Q: What does RPBE//rev-vdW-DF2 give for the reaction Ir(CH2CHCH2)(CO)3* → Ir(CO)3* + CH2CHCH2* on Ir(111) precovered with 3.1 CH2CHCH2 per nm² (1.61 nm² cell) (remark: a bond is so stretched that an adsorbate may be little more than its pieces; a ligand is bound by another atom than usual; the barrier may be far too high, as the path may not begin at the reactant's lowest pose; the reactant is unbound in this method, so this means little)?
A: The activation barrier relative to the adsorbed reactant is 0.69 eV.

Q: What does rev-vdW-DF2 give for the elementary step Mo(NH2)(PF3)* → Mo(NH2)* + PF3* on the Mo/N termination of β-Mo2N(001) (remark: this method missed its lab check; further bonds break past the saddle; the top lies below the separated reactants or products)?
A: The activation barrier relative to the adsorbed reactant is 0.28 eV.

Task: estimate the RPBE//rev-vdW-DF2 result for the reaction SiCl3N(CH3)2* → SiCl2N(CH3)2* + Cl* on Ni/Si-terminated NiSi(010) (axes b < a < c) (remark: the reactant is unbound in this method, so this means little).
Answer: activation barrier relative to the adsorbed reactant 0.72 eV

Q: What does RPBE//rev-vdW-DF2 give for the reaction Ti(N(CH3)2)3(Cp)* → Ti(cyclo[CCHCHCHCH])(N(CH3)2)3* + H* on Si-terminated C54-TiSi2(111) (remark: the reactant is unbound in this method, so this means little)?
A: The activation barrier relative to the adsorbed reactant is 1.35 eV.